| formula | symmetry | case | functional | remark | ω_max(Γ) [cm⁻¹] |
|---|---|---|---|---|---|
| rhombohedral SrTlB2O6 | R-3, #148 | - | PBEsol | without LO-TO splitting | 1230 |
| rhombohedral ordered In0.2Ga0.8P0.6Sb0.4 | R3m, #160 | (0001) biaxial strain, ε = +1.5% | r2SCAN | without LO-TO splitting | 356 |
| monoclinic MgCdZnTe3 | Cm, #8 | - | r2SCAN | without LO-TO splitting | 256 |
| orthorhombic KAg2 | Imma, #74 | constrained to the KIn2 lattice | PBEsol | without LO-TO splitting | 109 |
| tetragonal SrCa2LaRh | P4/mmm, #123 | - | PET-OMat-S (machine-learned potential) | without LO-TO splitting | 193 |
| tetragonal ordered Cd0.2Zn0.8S0.2Se0.8 | I-4m2, #119 | - | r2SCAN | without LO-TO splitting | 296 |
| monoclinic K2BaCd2O4 | C2/m, #12 | - | MACE-MPA-0+D3(BJ) (machine-learned potential) | without LO-TO splitting | 458 |
| tetragonal Cr2Mn3Al | P4/mmm, #123 | - | HSE06 | without LO-TO splitting | 442 |
| monoclinic Nb9Fe2Ru | C2/m, #12 | (001) biaxial strain, ε = -1% | PBEsol | without LO-TO splitting | 277 |
| rhombohedral CdPbF6 | R-3, #148 | (0001) biaxial strain, ε = +3% | PBEsol | without LO-TO splitting | 524 |
| Ga2Te5 | I4/m | -2.4% uniaxial strain along [001] | r2SCAN | without LO-TO splitting | 237 |
| hexagonal indium (In) | P6_3/mmc, #194 | relaxed from P63/mmc | PBEsol | without LO-TO splitting | 118 |
| hexagonal Zr6HfAl | P-6m2, #187 | - | optB88-vdW | without LO-TO splitting | 227 |
| rhombohedral RbLaSe2 | R-3m, #166 | - | PBEsol | without LO-TO splitting | 164 |
| tetragonal LaLuZrGa2 | I-4m2, #119 | pressurized to 4 GPa | PET-OMat-S (machine-learned potential) | without LO-TO splitting | 230 |
| orthorhombic ordered Hg0.5Cd0.5Se | Pmc2_1, #26 | - | PBEsol | without LO-TO splitting | 188 |